DFT results

Q: What does r²SCAN give for Ba3V2O8 [R-3m] (+1% biaxial strain in the (0001) plane)?
A: The mean electron mass is 2.15 m_e.

Task: estimate the GGA-PBEsol result for HgMg₄S₃Se₂ [Imm2, no. 44].
Answer: mean electron mass 0.21 m_e

Q: What does DFT-LDA give for SnPt₂Se₆ [C2/m, no. 12] (+1% [010] uniaxial strain)?
A: The mean electron mass is 0.38 m_e.

Task: estimate the MS-PBEl result for Ba₂ScAuO₆ [Fm-3m, no. 225] (remark: doubtful).
Answer: mean electron mass 0.54 m_e